[GW (G₀W₀@HSE06)] In₂Ga₂AlAs₅ in R3m, no. 160, using the In₂Ga₂AlP₅ cell parameters: theoretical bandgap energy = 1.65 eV